FeCdMg6O8 (P4/mmm); PBE; magnetic moment per atom 0.3 Bohr magnetons per atom
L10 FeNi (P4/mmm); PBE+rVV10L; magnetic moment per atom 1.6 Bohr magnetons per atom; vs experiment: Fe0.5Ni0.5 (alloy, Fm-3m): saturation moment per atom = 1.56 μB (single crystal, 300 K, disordered, volume magnetization)
CuCdO2 (P3m1); PBEsol; magnetic moment per atom 0.1 Bohr magnetons per atom
Fe2WB3 (Amm2); r2SCAN; magnetic moment per atom 0.7 Bohr magnetons per atom
NiMnSe2 (P-3m1); r2SCAN (remark: doubtful); magnetic moment per atom 0.8 Bohr magnetons per atom
NiCoFe2 (R3m); RPBE; magnetic moment per atom 1.9 Bohr magnetons per atom
Ni2CoGd2Si6 (P2/m); PBE+U; magnetic moment per atom 0.0 Bohr magnetons per atom
AuNi4La (P-6m2), cell parameters taken from LaNi4Cu; r2SCAN; magnetic moment per atom 0.2 Bohr magnetons per atom
KMnO2 (I-4), on the lattice of KCoO2; LDA; magnetic moment per atom 0.0 Bohr magnetons per atom
BaMnSb2 (I4/mmm); r2SCAN+rVV10; magnetic moment per atom 0.0 Bohr magnetons per atom
Cd3Pr (R-3m), +2% biaxial strain in the (0001) plane, other dimensions held; LDA; magnetic moment per atom 0.0 Bohr magnetons per atom
ScFeLa2O6 (P4/mmm); PBEsol; magnetic moment per atom 0.2 Bohr magnetons per atom